Calculated properties

Calculations on GaSe (P63/mmc) (starting model isostructural with NiAs) with LDA (remark: doubtful: it includes the strain energy of another functional's geometry) yield a formation energy of -0.40 eV atom⁻¹. Experimentally, GaSe (phase not stated) has a formation enthalpy of -38 kcal/mol, or -0.824 eV/atom (298 K).
With LDA, we obtain for Mg2Zn3S4Te (R3m) a formation energy of -0.92 eV atom⁻¹.